{"compound": "W3Mo", "space_group": "P21/m", "system": "(010) surface, 8.9 Å film", "method": "PBE", "work function [eV]": 4.8}
{"compound": "C40 VSi2", "system": "(0001) surface plane, film 8.4 angstroms in thickness", "measured": "VSi2 (P6222): work function 3.2 eV (298 K)", "method": "BLYP", "work function [eV]": 3.6}
{"compound": "YB12", "space_group": "Fm-3m, cubic", "system": "(001) surface plane, film 3.7 angstroms in thickness", "measured": "YB12 (Fm-3m): work function 4.6 eV", "method": "LDA", "work function [eV]": 6.0}
{"compound": "B2 MgAu", "space_group": "Pm-3m, cubic", "system": "(110) surface plane, film 9.2 angstroms in thickness", "method": "LDA", "work function [eV]": 4.1}
{"compound": "CoNi2Si6", "space_group": "I4/mmm, tetragonal", "system": "(100) surface plane, film 5.7 angstroms in thickness", "method": "PBE", "work function [eV]": 4.9}
{"compound": "rock-salt ZrN", "system": "(001) surface plane, film 13.8 angstroms in thickness", "measured": "ZrN (Fm-3m): work function 3.9 eV", "method": "PBEsol", "work function [eV]": 2.4}
{"compound": "Ni", "system": "(0001) surface slab, approximately 10 Å thick, with Cu on the outermost Ni sites", "method": "vdW-DF2", "work function [eV]": 5.0}
{"compound": "YbSi", "space_group": "Cmcm, orthorhombic", "system": "(001) surface plane, film 9.6 angstroms in thickness", "method": "r²SCAN", "work function [eV]": 3.5}
{"compound": "B20 CoGe", "space_group": "P213, cubic", "system": "(001) surface plane, film 4.6 angstroms in thickness", "method": "PBEsol", "work function [eV]": 4.6}
{"compound": "MgCuAl2", "system": "(001) surface slab, thickness ≈ 14 Å", "method": "LDA", "work function [eV]": 4.2}
{"compound": "Ba2Ni5Ge4", "space_group": "C2/m, monoclinic", "system": "(100) surface plane, film 5.4 angstroms in thickness", "method": "r²SCAN", "work function [eV]": 3.0}
{"compound": "TiVP2S6", "space_group": "C2, monoclinic", "system": "2D slab, 2-layer slab", "method": "LDA", "remark": "doubtful", "work function [eV]": 4.4}